DFT results

- ZrTi3O8 [I-42d], gap: G0W0: the Bethe-Salpeter equation (on r²SCAN's bands, from G0W0's gap) computed photon energy of the first bright exciton (counted from G0W0's gap) 4.02 eV
- Ca3MgB8O16 [P21], window: 770 1250: r2SCAN strongest infrared line between 770 and 1250 cm⁻¹ 828 cm⁻¹, strength of the strongest infrared line between 770 and 1250 cm⁻¹ 2107 km/mol per formula unit, strength per volume of all the infrared lines between 770 and 1250 cm⁻¹ 77.28 km/mol per Å³, share of the strongest infrared line between 770 and 1250 cm⁻¹ in the strength of all 8 %, highest vibration at Γ, without the longitudinal shift 1168 cm⁻¹
- Mg3Zr2 [I4/mmm]: r2SCAN net moment 0.00 μB/atom
- SrNd3Te4 [P63mc]: r2SCAN bulk modulus 53 GPa
- TiIrPt6BeSi [I4mm]: r2SCAN net moment 0.00 μB/atom
- magnesite (MgCO3) [R-3c]: r²SCAN+rVV10 net moment 0.00 μB/atom
- zinc selenite [Pnma]: r²SCAN+D4 density 5.65 g/cm³, energy above competing phases 29 meV/atom; vs experiment: ZnSeO3 (α): density = 3.94 g/cm³
- GeTe2O8 [C2/m]: vdW-DF3-opt2 density 5.38 g/cm³
- Cs2Cu2W3O12 [P212121]: r²SCAN+U energy of formation -1.92 eV/atom
- Li2SrPbV2O8 [P-4]: r2SCAN density 4.63 g/cm³, energy above competing phases 38 meV/atom, cohesive energy 5.39 eV/atom
- Cd3SiP2S2 [P-4m2]: r2SCAN shear modulus 25 GPa, Young's modulus 67 GPa
- ordered In0.25Al0.75Sb [P-43m]: r²SCAN+rVV10 computed band gap 1.18 eV